DFT results

GeSn (P2_1), neutral tin vacancy (V_Sn) (site 2 of 3), calculated in a cell of 24 atoms by DFT-HSE06 → computed E_gap (HOMO-LUMO) 0.000 eV
Br4FeNa2 (Cmmm), selenium at the bromine position (Se_Br) (4-fold site), substitution level 1/16 by DFT-HSE06 → computed E_gap (HOMO-LUMO) 1.941 eV, cell spin magnetic moment 17 μB, maximum atom-resolved spin moment 3.863 μB